DFT results

With r²SCAN+D3(BJ), we obtain for phosphorus-site silicon (Si_P) in Ag₃PSe₄ (Pmn2₁) (1/4 substitution) a substitution energy of -0.85 eV.

Calculations on copper-site lead (Pb_Cu) in stannite Cu₂ZnSiTe₄ (1/8 substitution) with GGA-PBEsol yield a substitution energy of 1.64 eV.

Calculations on a neutral zinc vacancy (V_Zn) (next to 4 Pt and 4 Zn) in La₂Pt₅Zn₅ (Pmmm) (supercell of 24 atoms) with HSE06 yield a density of states within about 0.4 eV of the Fermi level of 0.366 states/eV per atom.

Calculations on a sheet of SbSe2 (C2/m) (4 layers) with HSE06+D3 yield a mean distance to the nearest neighbour of 2.498 Å, a height between the outermost atoms of 18.37 Å and a mean spacing of the layers of 5.091 Å.

With HSE12s, we obtain for a (111) slab of vacancy-ordered double perovskite Cs₂HfBr₆ (Fm-3m) (thickness t = 12.4 Å) a calculated smallest direct gap of 4.686 eV.

Calculations on zinc-site tellurium (Te_Zn) (6-fold site) in tetragonal Zn₂TiO₄ (1/8 substitution) with r²SCAN yield a substitution energy of 5.77 eV.

With PET-MAD-S 1.6 (machine-learned potential), we obtain for the (100) surface of K2HOBr (P21/m) (19.0 Å film) a surface energy of 0.22 J/m².

Calculations on tin-site antimony (Sb_Sn) in a sheet of HfSnPtSe₆ (1/4 substitution) with HSE06 yield an electron affinity of 5.27 eV.

With r²SCAN+rVV10, we obtain for a two-dimensional structure of TiSnSe₂Te₂ (P2/m) (1 layer thick) (remark: doubtful) a work function of 5.48 eV.

Calculations on a two-dimensional structure of InSbS (C2/m) (1 layer thick) with HSE06+D3 yield a calculated band gap of 2.57 eV.

With GGA-PBEsol, we obtain for Mn3CrCo4Ge4 (C2/m) a net magnetic moment of 0.92 μB per atom.

With GGA-PBEsol, we obtain for Mo5Cr4 (I4/mmm) a density of states within about 0.4 eV of the Fermi level of 0.799 states/eV per atom, a shear modulus (Hill average) of 124.8 GPa, a Young's modulus (Hill average) of 324.8 GPa, an elastic constant C11 of 480.7 GPa, an elastic constant C12 of 167.3 GPa and an elastic constant C13 of 168.2 GPa.

Calculations on a (001) slab of CoVO₄ (C2/m) (thickness t = 5.9 Å) with HSE06 yield a calculated band gap of 1.59 eV.

With r²SCAN, we obtain for a (110) slab of AuIn₈ (I4/mmm) (thickness t = 13.9 Å) a calculated band gap of 0.00 eV.

Calculations on Ir₂Rh₂Zn₂AlIn (P-42m) with HSE06 yield a formation energy of -0.64 eV per atom.

Calculations on CsKLi₂Cd₂O₄ (Cm) with BLYP yield a volume of 18.0 Å³ per atom.